Simulation summary

crystal & symmetry & method & remark & magnetic moment per atom [μB per atom] & experimental value \\
\hline
In3S4 & Cmmm & r²SCAN & - & 0.0 & - \\
BiOSc2 & P4/nmm & r²SCAN & - & 0.0 & - \\
SiC (carborundum) & Cmc2_1 & r²SCAN & - & 0.0 & - \\
CuAl2-type iron hemiboride & - & r²SCAN & - & 1.5 & saturation moment per atom = 1.28 μB (Al2Cu type, bulk magnetic measurements) \\
B2LaOsRu & F222 & r²SCAN & - & 0.0 & - \\
stibnite diantimony trisulfide & Pnma & r²SCAN+rVV10 & - & 0.0 & - \\
Be2S4Si & I-42m & r²SCAN & - & 0.0 & - \\
TbB3O6 & Pbcn & r²SCAN & 4f moments left out & 0.0 & - \\
Ir2Te5 & Pbcn & r²SCAN+rVV10 & - & 0.0 & - \\
AuCdCuSiTe4 & P222 & HSE06+D3 & - & 0.0 & - \\
CrHfO6Sb & P4_2nm & r²SCAN+U & - & 0.0 & - \\
O7Rh2Th2 & Fd-3m & HSE & - & 0.0 & - \\
NOSYZr & P3m1 & r²SCAN & - & 0.0 & - \\
F12Fe2Li3Na3 fluoride garnet & - & r²SCAN & the magnetic order is undecided & 0.0 & - \\
HgK2O4Ti & Pnma & HSE06+D3 & - & 0.0 & - \\
KGaBiSb2As & Pnma & r²SCAN+rVV10 & - & 0.0 & - \\